Computed values

compound	system	method	remark	per-cell infrared absorption intensity for light polarized normal to the surface [km/mol]
Si(110) surface with all other sites capped by H	band of the antisymmetric Si-H stretch of SiH2 bonded to Cl and Ge (one mode per cell) at the reacting site after the step SiH2Cl2(g) → SiH2Cl* + Cl* (at two bonded surface atoms (bare Ge and bare Ge)), 1.3 nm² supercell	rev-vdW-DF2	not checked against measurements; the product may have lower forms	0.1
a-SiO2 (4.1 OH/nm²)	band of the antisymmetric deformation of SiH3 bonded to O (2 modes per cell) at the reacting site after the step O-H* + SiH3(NiPr2) → O-SiH3* + HNiPr2, 1.5 nm² supercell	r2SCAN+rVV10	not checked against measurements; one small patch, and a learned potential made the glass; the product may have lower forms	48